## CHOH adsorbate on Rh(111) precovered with acetylacetonate (acac) at an areal density of 1.3 nm⁻², 1.57 nm² cell, acac: acetylacetonate
RPBE//rev-vdW-DF2 results
remark: the same calculation in rev-vdW-DF2 missed its lab check on clean surfaces
formation energy relative to CH4(g), H2O(g) and H2(g): 1.83 eV

## SiH3SiHSiH3 on δ-Ni2Si(100) in the b < a < c setting, Ni-terminated, precovered with Cl (5.7 nm⁻²), in-plane cell area 1.05 nm²
RPBE//rev-vdW-DF2 results
remark: the same calculation in rev-vdW-DF2 missed its lab check on clean surfaces
formation energy w.r.t. SiH4(g) + H2(g): -0.03 eV

## C2H5 adsorbed on Al/Ru-terminated RuAl(110)
r2SCAN+rVV10//rev-vdW-DF2 results
remark: the same calculation in rev-vdW-DF2 missed its lab check; the slab's lower magnetic state isn't used
formation energy w.r.t. CH4(g) + H2(g): 0.74 eV

## near-interfacial V_O in a stack of nitrided SiO2 on the polar basal planes of 4H-SiC, 5.4 Å into the amorphous SiO2 from interface 2, the C face, (000-1), of 4H-SiC against nitrided SiO2, at a site bonded to 2 Si, Fermi level at the VBM of 4H-SiC, against O2 molecules
DFT (r2SCAN) results
remark: one site in one model; the carrier is trapped on other atoms nearby; its rebonding leaves an atom further out short of a bond; not checked against measurements
E_f (q = +1): 4.77 eV

## CHNH2 adsorbed on the (100) facet of NiAl with Al as the terminating layer
optB88-vdW//rev-vdW-DF2 results
remark: the same calculation in rev-vdW-DF2 missed its lab check
formation energy relative to CH4(g), NH3(g) and H2(g): 0.17 eV

## NH2 adsorbed on Ru(10-15) precovered with 1.8 (Cp) per nm², 1.69 nm² cell
r2SCAN+rVV10//rev-vdW-DF2 results
remark: the same calculation in rev-vdW-DF2 missed its lab check on clean surfaces
formation energy w.r.t. NH3(g) + H2(g): -1.20 eV

## interstitially incorporated H close to where an amorphous Al2O3 film meets bixbyite-phase In2O3(001), 1.2 Å into the amorphous Al2O3 from interface 1, bonded to 1 O at charge +1, bonded to 2 In at charge -1, Fermi level at the VBM of bixbyite In2O3, against H2 molecules
hybrid DFT (HSE06) results
remark: one site in one model; not checked against measurements
E_f (q = +1): -3.44 eV
E_f (q = 0): 2.39 eV

## Ta(NH3)Cp2 adsorbed on N-terminated ε-TaN(10-11)
r2SCAN+rVV10//rev-vdW-DF2 results
remark: the same calculation in rev-vdW-DF2 missed its lab check
ΔEf [Ta(s), CH4(g), NH3(g), H2(g) reference]: 8.17 eV

## SiH2I(ads) on (Ni,Si)-terminated NiSi(111) with CO(ads) already present at 8.6 nm⁻², in-plane cell area 1.16 nm²
optB88-vdW//rev-vdW-DF2 results
remark: the same calculation in rev-vdW-DF2 missed its lab check on clean surfaces; the surface itself rearranges; the layer rearranges into a higher form than its reference, and a lower one may exist
formation energy relative to SiH4(g), HI(g) and H2(g): -1.11 eV
E_ads − E_ads(clean surface), positive if weaker: 0.78 eV

## a Ga vacancy near the interface of HfO2 on GaN(0001), 6.1 Å into the GaN from interface 1, the Ga face, (0001), of GaN against HfO2, at a site bonded to 4 N, Fermi level at the VBM of GaN, against α-Ga
hybrid DFT (HSE06) results
remark: one site in one model; the defect moves or rebonds away from this site; a hybrid's energy for a metal is a doubtful reference; not checked against measurements
E_f (q = +4): 4.45 eV
E_f (q = +3): 4.76 eV
E_f (q = +2): 5.88 eV

## tin on the gallium site near the interface of a-Al2O3 on a-InGa3Zn2O8, 6.3 Å into the amorphous InGa3Zn2O8 from interface 1, at a site bonded to 4 O, Fermi level at the VBM of amorphous InGa3Zn2O8, against grey Sn and α-Ga
hybrid DFT (HSE06) results
remark: one site in one model; a hybrid's energy for a metal is a doubtful reference; not checked against measurements
E_f (q = +1): -1.10 eV

## In vacancy near the Al2O3/InP(001) interface with In termination, 1.2 Å into the InP from interface 1, the upper cation-terminated (001) face of InP against Al2O3, at a site bonded to 2 O + 2 P, Fermi level at the VBM of InP, against tetragonal In
DFT (r2SCAN) results
remark: one site in one model; not checked against measurements
E_f (q = -1): 3.20 eV
E_f (q = -2): 4.55 eV
E_f (q = -3): 5.92 eV

## oxygen interstitial near the heterointerface of an amorphous HfO2 film on amorphous Al2O3, 5.5 Å from interface 1 on the a-Al2O3 side, q = +1: 1 Al + 1 O neighbours, q = -2: 3 Al neighbours, EF = E_VBM(a-HfO2), O2 molecule as reference
HISS results
remark: one site in one model; not converged with the cell's size; not checked against measurements
E_f (q = -2): 5.87 eV

## N_O defect in a-Ga-Zn-O (Ga/Zn = 5/1), O site, originally CN = 3 with r(O–Ga) = 1.81, 1.92 Å and r(O–Zn) = 2.02 Å, EC − EF = 0, w.r.t. ½N2 and ½O2
DFT (r2SCAN) results
remark: a learned potential made the glass; not checked against measurements, and a related check on crystals missed; one site in one model
E_f (q = +1): 5.80 eV
E_f (q = -1): 3.31 eV

## gallium vacancy near the interface of SiO2 with the (1-100) surface of GaN, 6.2 Å into the GaN from interface 2, at a site bonded to 4 N, Fermi level at the VBM of GaN, against α-Ga
HISS results
remark: one site in one model; a broken-symmetry spin state; a hybrid's energy for a metal is a doubtful reference; not checked against measurements
E_f (q = +1): 6.77 eV

## CH3O adsorbed on the (211) face of iridium with an existing adlayer of 1.6 EtCp/nm², in-plane cell area 1.82 nm²
r2SCAN+rVV10//rev-vdW-DF2 results
remark: the same calculation in rev-vdW-DF2 missed its lab check on clean surfaces
formation energy relative to CH4(g), H2O(g) and H2(g): 0.31 eV